V5Pb in Cmmm by HSE06 -> computed energy band gap 0.00 eV
Sr2YInAg2Se6 in Cm by HISS+SOC -> computed energy band gap 1.60 eV
PbMn2I6 in C2/m by PBEsol0 -> computed energy band gap 3.90 eV
K2CdSiSe4 in I-42m, fixed Ag2CdSiSe4 cell by HSEsol -> computed energy band gap 2.22 eV
Rb4IrO4 in C2/m, fixed Cs4IrO4 cell by PBEsol (remark: doubtful: two programs disagree under PBEsol) -> computed energy band gap 0.36 eV
Be5Ti in P6/mmm, fixed Be5Hf cell by r2SCAN -> computed energy band gap 0.00 eV
Li3Nb3Fe2OsSn3 in Imm2 by HSE06 -> computed energy band gap 1.07 eV
MgHfN2 in R-3m by HSE06 -> computed energy band gap 2.24 eV
GaAl5P5Sb in P3m1, fixed GaAl5As5Sb cell by HSE06 -> computed energy band gap 0.62 eV
Fe6CoNi2Pd3 in C2/m by PBEsol+SOC -> computed energy band gap 0.00 eV
AlNbO4 in Pnc2 by HSE06 -> computed energy band gap 4.66 eV
Rb4SSe in P4/mmm, fixed K4SSe cell by evGW@r2SCAN -> computed energy band gap 4.39 eV
Ga4CO4 in I-4 by GW (G0W0 from HSE06) -> computed energy band gap 4.34 eV
KLi2PO3S in Cm by LDA -> computed energy band gap 4.46 eV
Cu2ZnCl4 in I-42m by HSE06 -> computed energy band gap 3.13 eV
MgS in P63mc by GW (G0W0 from HSE06) -> computed energy band gap 5.57 eV
GeSi in P4/nmm, fixed PdSi cell by LDA -> computed energy band gap 0.00 eV [experiment: Si0.5Ge0.5 (alloy, amorphous): optical gap = 1.45 eV (film, hydrogenated a-Si,Ge:H, about 50 at.% Ge, glow discharge, Tauc plot)]
CdPb3Ga4O10 in P1 by HSE06 -> computed energy band gap 3.32 eV
rubidium bisulfide in Cmcm, 6 GPa by M06-SX -> computed energy band gap 4.13 eV
V2SSeTe2 in P3m1 by rVV10 -> computed energy band gap 0.00 eV
Au2CdSiSe4 in I-42m by HSEsol -> computed energy band gap 0.39 eV
Zr3S4Se2 in P3m1 by evGW0@PBEsol -> computed energy band gap 1.48 eV
TiCo2Ni in P4/mmm by AM05 -> computed energy band gap 0.00 eV
Hg3Se2Te in Imm2 by r2SCAN -> computed energy band gap 0.00 eV